First-principles data

crystal, system, method, remark, result
an adatom of N on free-standing monolayer 1T-SnSe2, -, dielectric-dependent range-separated hybrid r2SCAN, the defect holds the carrier little better than the perfect sheet does; the same atoms are lower as another defect; a charge is only barely stable; such values missed their lab check, transition level above valence band (+2/+1) 0.30 eV; transition level below conduction band (+2/+1) 2.06 eV; transition level relative to the vacuum level (+2/+1) -6.75 eV
bare Pt(111), "ordered monolayer of the alkyne C8H6 (R-C≡CH → RCC* + ½ H2, R = phenyl)", optB88-vdW on rev-vdW-DF2 geometries, "not checked against measurements; a small difference, which magnifies errors", "reaction energy per added molecule (on going from 3.75 to 4.28 per nm², negative if favourable) -0.9 eV"
AsH3 adsorbed on bare AlN(10-10), "coverage 1.08 per nm², intact", r2SCAN+rVV10, "at best metastable, as a reacted form is lower in r2SCAN+rVV10", shortest bond from adsorbate As to surface Al 2.61 Å; largest change in As-H bond length on adsorption -0.020 Å
"a single Au adatom on Mo(110), with half a layer of O in threefold hollows (2×1)", unreacted with the surface, RPBE, the same calculation in r2SCAN+rVV10 missed its lab check, binding energy against the free atom (positive if bound) 2.22 eV